Task: estimate the r2SCANh result for Ga16RhSn6TaO40 (P1, triclinic).
Answer: calculated bandgap 1.89 eV

Task: estimate the HSEsol result for Bi2Mg16Cd7Te23 (P1, triclinic).
Answer: calculated bandgap 1.41 eV

Task: estimate the PBE0 result for Lu8YAl7O24 (P-1).
Answer: calculated bandgap 7.89 eV

Task: estimate the r²SCAN result for Re23OsAl24Si24 (Amm2).
Answer: calculated bandgap 0.00 eV

Task: estimate the r²SCAN result for K5Au3Hf4O12 (P-62m, hexagonal).
Answer: calculated bandgap 2.05 eV

Q: What does HSE06 give for Al2TiTe4 (R3m, rhombohedral) (remark: without spin-orbit coupling)?
A: The calculated bandgap is 0.06 eV.

Q: What does HSE06 give for Cs8Pb7SnO12 (Pm, monoclinic)?
A: The calculated bandgap is 3.13 eV.

Task: estimate the HSE06 result for indium(III) arsenate (I-4, tetragonal).
Answer: calculated bandgap 4.78 eV